Calculated properties

## H-terminated AlN(0001) apart from the reaction site, reaction GaCl(g) + NH2* → NH(GaHCl)* (insertion in a surface bond) at a surface Al atom, θ(H) = 3/4, H adsorbed on a neighbouring Al atom, in-plane cell area 1.00 nm²
transition-state theory on rev-vdW-DF2//r2SCAN+rVV10 results
remark: not checked against measurements; a lower path may exist; the surface rearranged as it relaxed
log10 of the gas-surface reaction rate in s⁻¹ per free site at a reactant gas pressure of 1 Torr and 1100 °C: 0.6
log10 of the gas-surface reaction rate in s⁻¹ per free site at a reactant gas pressure of 1 Torr and 1350 °C: 0.9
log10 of the gas-surface reaction rate in s⁻¹ per free site at a reactant gas pressure of 1 Torr and 1600 °C: 1.1
log10 of the surface reaction rate constant in s⁻¹, starting from the adsorbed state, at 1100 °C: 4.4
log10 of the surface reaction rate constant in s⁻¹, starting from the adsorbed state, at 1350 °C: 5.7
log10 of the surface reaction rate constant in s⁻¹, starting from the adsorbed state, at 1600 °C: 6.7

## NV2 (P-31m), Mg interstitial
PBEsol on r2SCAN geometries results
remark: not checked against measurements; it pushes an atom of V off its site
E_sol(Mg) vs. bulk Mg: 6.81 eV

## gas-phase proton-transfer reaction SiH2I2 + CH3C(O)OH → SiH2IOC(CH3)(O) + HI
transition-state theory with Eckart tunneling on PBE0-D3(BJ)//ωB97X-D3(BJ) results
remark: the same calculation in ωB97M-V missed its lab check on rates
log₁₀[k_∞(100 °C)/(cm³ molec⁻¹ s⁻¹)]: -21.2
log₁₀[k_∞(200 °C)/(cm³ molec⁻¹ s⁻¹)]: -19.9
log₁₀[k_∞(300 °C)/(cm³ molec⁻¹ s⁻¹)]: -19.1
log₁₀[k_∞(400 °C)/(cm³ molec⁻¹ s⁻¹)]: -18.4

## Si2H6* → SiH3SiH2* + H* on Rh(111) at an hfac precoverage of 1.3 nm⁻², 1.57 nm² cell, hfac: hexafluoroacetylacetonate
RPBE//rev-vdW-DF2 results
remark: no saddle was found on the path; further bonds break past the saddle; the top lies below the separated reactants or products
E_max(proposed path) − E(separately adsorbed products): 2.24 eV
E_max(proposed path) − E(gas-phase reactant): 0.11 eV

## diamond(111):H, reaction Cl(g) + H* → HCl(g) (abstraction by a radical) at a surface C atom, cell cross-section 0.88 nm² parallel to the surface
rev-vdW-DF2//r2SCAN+rVV10 results
remark: r2SCAN+rVV10 missed its lab check on barriers; no saddle was found
barrier height referenced to the adsorbed state: 1.15 eV

## Ga on Ta's site in amorphous Ta75Si25, mean over sites
RPBE on r2SCAN geometries results
remark: not checked against measurements; a learned potential made the glass; some hops end in hardly any well; only 2 sites gave a value; sites were chosen for an easy hop of the host's atom
hopping barrier to a neighbouring vacant Ta site: 0.44 eV
activation energy of the vacancy hop relative to that of Ta itself (difference in barriers minus vacancy binding): 0.07 eV

## sinoite (N2OSi2), Bi atom occupying a Si lattice site, global-minimum configuration found for each charge state
DD-r2SCAN results
remark: not checked against measurements
algebraically smallest eigenvalue of P_ij, the elastic dipole tensor, in the +1 charge state with E_F at the valence-band edge (positive if the crystal expands): 5.9 eV
intermediate principal value of the elastic dipole tensor (positive = expansive) for charge state +1, Fermi level at the VBM: 8.0 eV
largest elastic dipole eigenvalue at charge +1, Fermi energy at the valence-band maximum (positive if the lattice expands): 11.2 eV

## a-ZrO2 between two TiN(001) contacts (5.2 extra O/nm²), added N atom (bonded to 1 Ti at 1.78 Å and 2 Zr at 2.09 to 2.15 Å; 2.0 Å into the amorphous ZrO2 from the electrode's outer plane) at N on O's site (2.0 Å into the amorphous ZrO2 from the electrode's outer plane) in a stack
LAK ΔSCF on r2SCAN geometries results
remark: atoms' shifts narrowly missed their lab check; one small model of the interface
N 1s CEBE (zero at E_F, scale calibrated to one measured line): 395.27 eV
E_B(N 1s) − mean E_B(N 1s, defect-free electrode interior): -1.96 eV

## hydroxylated wurtzite ZnO(0001), with 5.6 bridging OH per nm², surface O atom (bonded to H and 2 Zn; accepting an H bond from O; 0.2 Å above the adsorbate-free surface's top heavy atom) beside intact adsorbed ClF3, coverage 0.92 per nm²
r2SCAN ΔSCF on r2SCAN+rVV10 geometries results
remark: its lab check passed, but had no case like this; the slab has an unscreened polarization field; partly dissociated, with a bond stretched by over 18%; at best metastable, as a reacted form is lower; a bond of the surface opens
final-state (screening) contribution to the O 1s binding energy shift from the substrate line: 1.07 eV

## c-BN, N self-interstitial, net spin moment: 2 μB for charge +1, 1 μB for charge 0
DD-r2SCAN results
remark: such values missed their lab check
E(q = +1, R_eq of q = 0) − E(q = +1, R_eq of q = +1): 0.69 eV
HR factor, q = +1, starting at the q = 0 geometry: 6.3
ħΩ (charge +1, +1/0 configuration coordinate): 100 meV
E(q = 0, R_eq of q = +1) − E(q = 0, R_eq of q = 0): 0.64 eV
HR factor, q = 0, starting at the q = +1 geometry: 5.6
ħΩ (charge 0, +1/0 configuration coordinate): 105 meV

## reaction MoCp(CO)2(NO)* → MoCp(CO)(NO)* + CO* on Mo(110) precovered with 4.6 NH per nm², 1.75 nm² of surface per periodic cell
harmonic transition-state theory on r2SCAN+rVV10//rev-vdW-DF2 results
remark: the same calculation in rev-vdW-DF2 missed its lab check on clean surfaces' barriers; an adsorbed state may be short-lived; may be too fast, as any rise to the separated fragments isn't counted
log10 of the rate constant of the forward reaction in s⁻¹ at 200 °C: 8.4
log10 of the rate constant of the forward reaction in s⁻¹ at 300 °C: 9.2
log10 of the rate constant of the forward reaction in s⁻¹ at 400 °C: 9.8

## amorphous indium-zinc oxide (1:5 In:Zn), Zn atom (bonded to 4 O; 3.74 Å from the defect) at an O vacancy (charge +2; the missing O was bonded to 1 In and 3 Zn; nearest metals Zn at 2.4 Å, Zn at 2.5 Å, Zn at 2.7 Å, Zn at 3.1 Å and In at 3.1 Å)
r²SCAN results
remark: such values missed their lab check; a learned potential made the glass; includes a lasting rearrangement of the glass
⁶⁷Zn quadrupolar coupling constant C_Q: -17.9 MHz
quadrupole asymmetry parameter η: 0.86

## pristine GaN (10-10) facet, O atom (in O4Ru; bonded to Ru, and to 2 Ga of the surface) of reacted RuO4 (split into O3Ru (on Ga and N) and O (on Ga)), θ = 1.01 nm⁻²
HSE06 ΔSCF on r2SCAN+rVV10 geometries results
remark: not checked against measurements; other products may be lower; less sure, as electrons probably drifted into a level that the hole pulls down
O 1s binding energy shift relative to O bonded to Ru in gas-phase RuO4: -4.80 eV

## bare Al(111), C atom (in CO; bonded to O, and to Al of the surface) of the adsorbed product of the step CCTBA → CO* + C11H10Co2O5* (CCTBA dissociates at its Co-C bond), coverage 0.91 per nm²
PBEsol ΔSCF on r2SCAN+rVV10 geometries results
remark: its lab check passed, but had no case like this; the product may have lower forms
binding energy of the C 1s photoemission line (zero at the Fermi level, calibrated using one measured line): 285.78 eV

## rhombohedral perovskite AlLaO3, Ag interstitial
r2SCAN with HSE06 band edges results
remark: a lower state may be missing
ZPL energy for electron capture by the +2 charge state: 3.51 eV
reorganization energy for electron capture by the q = +2 defect: 1.02 eV
mean phonon energy ħω for electron capture at q = +2: 78 meV
lower-bound Huang-Rhys factor for capture of an electron by the defect with charge +2: 13.1
classical barrier for nonradiative electron capture in the +2 charge state: 1.52 eV
full width at half maximum of the emission band at 300 K for electron capture at charge +2: 0.70 eV

## aminated m-HfO2(001) with 3.8 bridging NH2/nm² and 3.8 bridging OH/nm², N atom (in C8H25HfN4; bonded to H, 2 C and Hf; donating an H bond to O) of reacted Hf(NMe2)4 (turned into C8H25HfN4 (with H from the slab, on N and O)), θ = 0.95 nm⁻²
r2SCAN+rVV10 results
remark: the surface is metastable, as it has a lower form; other products may be lower
bond distance R(N–H): 1.03 Å
bond distance R(N–C): 1.47 Å
bond distance R(N–Hf): 2.43 Å
H···A contact length of the donated hydrogen bond (A = O): 1.79 Å
height z (z = 0 at the top heavy atom of the adsorbate-free surface): 1.9 Å

## breakdown of I2 already adsorbed on mixed silicon/titanium-terminated Ti5Si3(0001) into 2 adsorbed iodine atoms
r2SCAN+rVV10//rev-vdW-DF2 results
remark: the same calculation in rev-vdW-DF2 missed its lab check; run without spin, with rev-vdW-DF2's change with spin added; the program warned about an electronic state; no saddle was found on the path; a reactant or product has no intact minimum
E_max(proposed path) − E(gas-phase reactant): -2.68 eV

## F-modified Si(100) (13.5 F nm⁻² added to the bare p(2×2) buckled-dimer reconstruction), one impact of a neutral 25 eV Xe atom, normal impact, in-plane distance from the aim point 0.72 Å for F (height 1.0 Å) and 1.81 Å for Si (depth 0.2 Å), sample at 0 K, depths referenced to the topmost host atom, negative outward
r2SCAN molecular dynamics results
remark: the total energy wasn't well conserved; one trajectory, not a mean
E_kin of the slab at 63.8 fs: 9.55 eV
E_kin of the slab at 82.7 fs: 9.98 eV
E_kin of the slab at 191.1 fs: 6.13 eV
E_kin of the slab at 350.1 fs: 7.33 eV
E_kin of the slab at 551.1 fs: 5.11 eV
E_kin of the slab at 698.1 fs: 3.80 eV

## anatase TiO2(001) with a terminal OH density of 4.7 nm⁻², band of the O-H stretch of hydrogen-bonded OH bonded to Ti (the higher in wavenumber of 2 such; one mode per cell), cell covering 1.3 square nanometres
r2SCAN+rVV10 results
remark: such values missed their lab check in r2SCAN+rVV10; the real surface's full reconstruction is left out; rough for a hydrogen-bonded group
anharmonic vibrational frequency in the Morse approximation: 2745 cm-1

## SiH3SiH2SiH2(ads) → SiH2SiH2(ads) + SiH3(ads) on NiSi(010) (Ni–Si termination, axis order b < a < c)
RPBE//rev-vdW-DF2 results
remark: not checked against measurements; an adsorbate has partly split; a pose with a barely broken bond is lower
ΔE of reaction with adsorbates at infinite separation: -0.39 eV

## reaction Ir(Me-amd)(CO)2* + O* → Ir(CO)2* + CH3NC(CH3)(O)NCH3* on Ir(111) precovered with 7.4 O per nm², 1.61 nm² cell, Me-amd: N,N'-dimethylacetamidinate
RPBE//rev-vdW-DF2 results
remark: the barrier may be too high, as the path starts above the reactants' lowest state; a lower path may have been missed; only an estimate, as no saddle converged
ΔE‡ from the separately adsorbed reactants: 1.84 eV

## amorphous multicomponent oxide with In, Ga and Zn cations in a mole ratio of 2:1:3, Zn atom (bonded to 4 O; 2.68 Å from the defect) at interstitial H (charge -1; as a hydroxyl; nearest metals Zn at 2.4 Å, Ga at 2.4 Å, Zn at 2.4 Å, Zn at 2.7 Å and Ga at 3.1 Å)
HSE06 on r2SCAN geometries results
remark: such values missed their lab check; a learned potential made the glass; it may ionize in a larger cell; metals trap two of the electrons, and in HSE06 such forms are almost never as stable as charge +1
⁶⁷Zn quadrupolar coupling constant C_Q: -13.6 MHz

## Al3Os2 (I4/mmm), isolated [100] nanowire with a diameter of 0.63 nm, made, wire stoichiometry Al4Os3, 7 atoms in the 1D unit cell
r²SCAN results
remark: magnetic here, unlike the bulk, perhaps spuriously
average bond length change upon relaxation from the ideal cut: -2.4 %
maximum transverse internuclear separation d_max in the wire: 4.6 Å

## amorphous gallium-zinc oxide (5:1 Ga:Zn), O atom (neighbours Ga at 1.81 Å (which has 5 O), Ga at 1.83 Å (5 O), Zn at 1.99 Å (4 O); 3.27 Å from the defect) at an O vacancy holding one H (charge -1; as H on metal; the missing O was bonded to 2 Ga and 2 Zn; nearest metals Zn at 1.6 Å, Ga at 1.8 Å, Ga at 2.1 Å, Zn at 2.2 Å and Ga at 3.2 Å)
LAK ΔSCF on r2SCAN geometries results
remark: not checked against measurements; a learned potential made the glass; metals trap two of the electrons; without the cell's charged background, about 0.2 eV higher per unit of positive charge
ΔE_B(O 1s) with respect to the pristine-film O average: -0.80 eV